{"compound": "ScRh4Ga3", "space_group": "R-3m", "method": "r2SCAN meta-GGA", "bulk elastic modulus [GPa]": 195}
{"compound": "ZnTiO3", "space_group": "Cmc21", "method": "r2SCAN + SOC", "magnitude of the valence-band spin splitting [meV]": 0.00, "spin splitting ΔCB [meV]": 0.00}
{"compound": "C17H15NO4S", "space_group": "P-1", "method": "HSE06 hybrid DFT", "theoretical minimum direct band gap [eV]": 3.80, "theoretical band gap including spin-orbit coupling [eV]": 3.77}
{"compound": "C11H12CuMoN2O9P2", "space_group": "P-1", "method": "HSE06 hybrid DFT", "theoretical electronic band gap [eV]": 3.69}
{"compound": "NaLiTeS3", "space_group": "P21/m", "method": "r2SCAN meta-GGA", "number of electrons in occupied 5s states per Te atom": 1.9, "Te 5s-band center vs. VBM (occupied states) [eV]": -11.10, "number of electrons in occupied 5p states per Te atom": 3.0, "number of electrons in occupied 3p states per S atom": 4.9, "S 3p-band center vs. VBM (occupied states) [eV]": -2.16}
{"compound": "Ti4Mn3Ru", "space_group": "Pmmm", "method": "r2SCAN meta-GGA", "Ti 3d PDOS at EF (states/eV/Ti atom)": 0.46, "Mn 3d PDOS at EF (states/eV/Mn atom)": 0.77, "Ru 4d PDOS at EF (states/eV/Ru atom)": 0.15}
{"compound": "Zr4Ir2N", "space_group": "Fd-3m", "method": "r2SCAN meta-GGA", "Zr–N nearest-neighbor distance [angstrom]": 2.31, "Zr–Ir nearest-neighbor distance [angstrom]": 2.75}
{"compound": "Rb3CuTe2", "space_group": "R-3c", "method": "HSE06 hybrid DFT", "theoretical minimum direct band gap [eV]": 2.86, "theoretical band gap including spin-orbit coupling [eV]": 2.63, "theoretical Eg^dir (with SOC) [eV]": 2.66}
{"compound": "AgInS2", "space_group": "R3m", "method": "HSE06 hybrid DFT", "theoretical electronic band gap [eV]": 1.50, "expt.": "AgInS2 (chalcopyrite, I-42d): band gap 1.9 eV (298 K, low-temperature form)"}
{"compound": "Rb3La2SmTe6", "space_group": "C2/m", "method": "r2SCAN+rVV10", "b-axis hole mass mh,b [m_e]": 0.52, "effective hole mass parallel to a [m_e]": 0.52, "out-of-plane hole effective mass (⊥ ab) [m_e]": 2.6}
{"compound": "NiV2Se4", "space_group": "P-3m1", "method": "r2SCAN+rVV10", "largest spin magnetic moment in an atom-centered sphere [Bohr magnetons]": 1.68}
{"compound": "Li2(NH3BH3)(BH4)2", "space_group": "Pnma", "method": "r2SCAN + SOC", "r2SCAN-calculated gap including spin-orbit effects [eV]": 7.01}